[ωB97M(2) with measured sublimation enthalpies] reaction MoCp(CO)2(NO)(g) + 5 H2O2(g) → Mo(s) + 6 CO2(g) + CO(g) + 15/2 H2(g) + 1/2 N2(g) (remark: the same calculation in ωB97M-V missed its lab check): reaction enthalpy ΔH at T = 298 K = -16.07 eV
[RPBE//rev-vdW-DF2] reaction NbF5(gas) + 13/4 SiH2Cl2(gas) ⟶ NbSi2(solid) + 5/4 SiF4(gas) + 13/2 HCl(gas) (remark: this method missed its lab check, putting depositions too far uphill): reaction energy from total electronic energies = 1.89 eV, reaction free energy at 200 °C with each gas at 1 bar = 0.04 eV, reaction free energy at 300 °C with each gas at 1 bar = -0.33 eV, reaction free energy at 400 °C with each gas at 1 bar = -0.70 eV
[r2SCAN] V_Al on the Al-terminated (111) surface of CsCl-type RuAl, ideal surface with the energetically preferred termination (remark: this method missed its lab check on pure metals' adatoms; this ideal face wouldn't be stable in equilibrium; uses lower magnetic states in which it wasn't relaxed): migration energy barrier = 1.16 eV, activation energy for diffusion (formation + migration), stoichiometric crystal at 300 °C = 1.53 eV
[r2SCAN+rVV10] amorphous SiO2 of ordinary density, built by bond switching, one triplet O2 molecule, at one cell's lowest site, centred 3.07 Å from the nearest atom of the undisturbed glass, closest contact O to O 2.97 Å, at rest (remark: the glass is a bond-switching model; the search can miss sites where the gas takes an electron or reacts): highest harmonic eigenfrequency of the guest with the glass immobilised = 1630 cm-1, 2nd highest guest harmonic frequency in the frozen-host approximation = 110 cm-1, 3rd highest harmonic frequency of the guest (host atoms fixed) = 90 cm-1, 4th highest harmonic vibrational wavenumber of the guest in the rigid glass = 70 cm-1, 5th highest harmonic vibrational wavenumber of the guest in the rigid glass = 60 cm-1, 6th highest harmonic vibrational wavenumber of the guest in the rigid glass = 40 cm-1
[transition-state theory on r2SCAN+rVV10] (0001) face of beta-Si3N4 carrying 6.0 silicon-hydrogen bonds and 6.0 NH groups per square nanometre, reaction Si-H* + HfCl4 → Si-Cl* + HfHCl3, A = 1.50 nm², P = 10 Pa (remark: this method missed its lab check on sticking probabilities): Arrhenius activation energy for reaction from the adsorbed state (250 °C) = 1.60 eV, log₁₀ of the Arrhenius prefactor for the surface reaction starting from the adsorbed state, in s⁻¹, at 250 °C = 11.4, log k (base 10, k in s⁻¹) for the surface reaction from the adsorbed state at 250 °C = -4.0, log10 of the reverse rate constant in s⁻¹ at 250 °C = 5.5, log10 of the reaction probability at 250 °C = -15.0
[PBEsol + Landauer transport] Σ53 (6-41)[11-2] symmetric tilt grain boundary in fcc Cu (remark: the same calculation in r2SCAN missed its lab check; may depend on the cell's size): ASR (area-specific resistance) = 0.0959 fΩ m², average reflection probability R = 10.0 %, area-normalised Landauer conductance, G/A = 1.045 ×10¹⁵ S/m²
[ωB97X-D3(BJ)] gaseous SnClI3, name: chlorotriiodotin: zero-point energy correction = 0.090 eV, lowest harmonic frequency = 50 cm-1, max. harmonic vib. freq. = 395 cm-1
[r2SCAN+rVV10] isolated slab with 10 metal-atom layers built from bulk P21/c HfO2 in the (110) orientation, before adsorption (remark: not checked against measurements): average cation Bader charge in cation layer 1 from the surface (averaged over both surfaces) = 2.58 e, average cation Bader charge in cation layer 2 from the surface (averaged over both surfaces) = 2.63 e, average cation Bader charge in cation layer 3 from the surface (averaged over both surfaces) = 2.65 e, average cation Bader charge in cation layer 4 from the surface (averaged over both surfaces) = 2.65 e, average cation Bader charge in cation layer 5 from the surface (averaged over both surfaces) = 2.65 e
[r2SCAN + transition-state theory with r2SCAN vibrations] AlMo3 in Pm-3n, Al-site vacancy (remark: this method missed its lab check on diffusion in compounds): log10 of the defect diffusion coefficient in cm²/s at 300 °C = -34.5
[r2SCAN] interstitial Tl in amorphous SiO2, averaged over cells with only the lowest-energy site of each counted (remark: not checked against measurements; a learned potential made the glass): ε(0/+) − E_v = 5.09 eV
[LAK on r2SCAN geometries] low-density amorphous InGaZnO4 (5.53 g/cm³), In atom (bonded to 5 O and 1 H; to 6 O without the defect; 1.95 Å from the defect) at an O vacancy holding two H (charge +2; as one H on metal and a hydroxyl; the missing O was bonded to 2 In and 1 Zn; nearest metals In at 2.1 Å, In at 2.1 Å, Zn at 2.6 Å, Zn at 3.6 Å and Zn at 3.6 Å) (remark: such values missed their lab check, which had only other elements; a learned potential made the glass): ¹¹⁵In NMR quadrupolar coupling parameter C_Q = -108 MHz
[transition-state theory on rev-vdW-DF2//r2SCAN+rVV10] otherwise H-terminated 4H-SiC(000-1) with bilayer steps, reaction C2H2(g) → C2H2* (addition to dangling bonds; one C atom bonds to the bare site) at a bare Si atom at a step's edge, with an H-terminated Si neighbour, 2.62 nm² supercell (remark: r2SCAN+rVV10 missed its lab check on barriers; a lower path may exist): log rate (base 10, s⁻¹ per free site) with the gas at 1 Torr as the initial state, at 1100 °C = 4.4, log rate (base 10, s⁻¹ per free site) with the gas at 1 Torr as the initial state, at 1350 °C = 4.4, log rate (base 10, s⁻¹ per free site) with the gas at 1 Torr as the initial state, at 1600 °C = 4.4
[HSE06] interstitial O in a stack of monoclinic HfO2(010) between Mo(110) electrodes with 5.6 more O per nm², 1.3 Å from the outermost atomic plane of the electrode at interface 1, 9.4×10¹³ cm⁻² (remark: one site in one model): Bader charge transfer from defect to electrode, in electrons gained by the electrode = -0.98, net Bader charge of the O atom = -1.24 e
[LAK on r2SCAN geometries] a-In–Ga–Zn–O with cation ratio In:Ga:Zn = 1:1:4, O atom (bonded to 2 In and 2 Zn; 3.51 Å from the defect) at an O vacancy (charge +2; the missing O was bonded to 2 In and 2 Zn; nearest metals Zn at 2.4 Å, In at 2.4 Å, In at 2.4 Å, Zn at 2.9 Å and Zn at 3.4 Å) (remark: such values missed their lab check; a learned potential made the glass): C_Q(¹⁷O) = 2.14 MHz
[detailed balance with unit sticking on optB88-vdW//rev-vdW-DF2] C2H2 on the Sc/Si-terminated ScSi(010) surface (c < a < b setting) (remark: the same calculation in rev-vdW-DF2 missed its lab check on binding energies; the program warned about an electronic state): desorption rate constant at 200 °C, log10(k/s⁻¹) = -4.3, desorption rate constant at 300 °C, log10(k/s⁻¹) = -0.6, desorption rate constant at 400 °C, log10(k/s⁻¹) = 2.0
[r2SCAN] anatase TiO2, interstitial H, charge +1, atom: Ti with 6 O at 1.90 to 2.18 Å, 2.6 Å from the defect: Ti Bader charge q (ground state) = 2.32 e, defect-induced change in the Bader charge on titanium = -0.01 e
[r2SCAN+rVV10] GaEt3 adsorbed on bare β-Ga2O3(010), coverage 0.73 per nm², intact (remark: the surface is metastable, as it has a lower form; at best metastable, as a reacted form is lower in r2SCAN+rVV10): adsorption-induced deformation energy of the surface = 0.44 eV, adsorbate strain energy (distortion/interaction analysis) = 0.84 eV, interaction energy (E_int) of the distorted fragments, adsorbate and surface = -3.53 eV, ΔE_c,nl on adsorption (nonlocal dispersion term) = -0.65 eV
[RPBE//rev-vdW-DF2] the reaction SiH2Cl* → SiH2* + Cl* on Co/Si-terminated CoSi(100) (remark: not checked against measurements): reaction energy for separately adsorbed reactants and products = 0.10 eV
[CCSD(T)//ωB97X-D3(BJ)] gas-phase DEA reaction GeH3(OH) + e⁻ → GeH2(OH)⁻ + H (remark: not checked against measurements): thermochemical threshold at 0 K = 1.86 eV
[RPBE//rev-vdW-DF2] MoO2(HBr)(NH)Br bound to the (001) face of β-Mo2N terminated by both molybdenum and nitrogen (remark: the same calculation in rev-vdW-DF2 missed its lab check; some starts fell apart, so it may be short-lived): formation energy with Mo(s), HBr(g), NH3(g), H2O(g) and H2(g) as reference species = -3.02 eV
[DD-r2SCAN] Ge, substitutional Co, energetically preferred configuration in each charge state: charge-state -1 relaxation volume, Fermi level pinned to the valence band edge = -4.3 Å3, relaxation volume in charge state -1 with the Fermi level at the conduction band minimum = -12.1 Å3, change in formation energy per unit tensile biaxial strain in the (001) plane for charge state -1 with the Fermi level at the valence band maximum = 26 meV/%, dE_f/dε for uniaxial stress ∥ [110] (ε > 0 in tension, q = -1, E_F = E_VBM, min. over orientations) = 13 meV/%, upper limit over orientations of the formation energy vs. tensile strain slope, uniaxial stress along [110], charge -1, Fermi energy at the valence band edge = 13 meV/%
[HSE06 on r2SCAN+rVV10 geometries] V_O point defect at the 180° DW on (100) in o-Hf0.5Zr0.5O2 (Pca2_1), unchanged tetragonal pattern, no offset of the polar layers, alternating (001) cation layers, defect of charge 0 at (0.25, 0.75, 0.25) in the nonpolar parent's unit cell, 3-coordinated O site, one defect per 51 Å² of domain wall (remark: not checked against measurements): defect energy offset between the two domains, magnitude = 0.002 eV
[r2SCAN+rVV10] PbTiO3(001) thin-film capacitor (polar tetragonal P4mm phase) with Ir-terminated IrAl(001) electrodes at zero bias (short circuit), 16 cation planes thick, ending in TiO2 below and PbO above, CsCl-type IrAl strained to fit the film, abrupt single-domain model, polarized toward the top interface (remark: the same calculation in HSE06 missed its lab check; the electrode is strained by up to 8.3%): electron Schottky barrier height with polarization pointing away from the interface = 0.78 eV, n-type SBH (polarization into the interface) = 0.76 eV, Φ_p (P pointing away from the interface) = 1.26 eV, depth of the valence-band maximum below the electrode Fermi level (P toward the interface) = 1.28 eV
[scalar-relativistic CCSD(T)] two-atom system of uncharged Cr and As in free space, lowest-energy electronic solution found, vs. two non-interacting atoms (remark: not checked against measurements): two-body interaction energy at 1.6 Å separation = 5.481 eV, two-body interaction energy at 1.8 Å separation = 0.642 eV, two-body interaction energy at 2 Å separation = -1.196 eV, two-body interaction energy at 2.2 Å separation = -1.717 eV